Calculated properties

Within r²SCAN+D3(BJ), neutral niobium on the sulfur site (site 4 of 4) in Nb$_2$ZrHfS$_8$ [C2/m] (24-atom supercell) is found to have a mean radial displacement of the defect's first coordination shell (positive outward) of -0.040 Å and a maximum change in position of a host atom of 0.352 Å.
A (100) film of Zn$_2$Mg$_2$Ca$_3$ (roughly 11 angstroms thick, using the ordered phase's crystallographic axes, outermost magnesium atoms replaced by aluminum) was studied in HSE06, where its electron work function equals 3.42 eV.